clean c-TaN(100) with a distorted structure, surface Ta atom (bonded to 4 N, and to N of the adsorbate; 0.6 Å below the adsorbate-free surface's top heavy atom) beside reacted trisilylamine (split into SiH2 (on N and Ta), 3 × H (on Ta) and H4NSi2 (on N and Ta)), coverage 0.65 × 10¹⁴ cm⁻² by RPBE ΔSCF on r2SCAN+rVV10 geometries (remark: its lab check passed, but had no case like this; the thin slab distorts; the surface is metastable, as it has a lower form; the slab is probably too thin, so it may be 0.4 eV off; its calibration, in a metal, may not carry over; other products may be lower) → core-level Ta 4f7/2 binding energy (from the Fermi level, calibrated to one measured line) 23.47 eV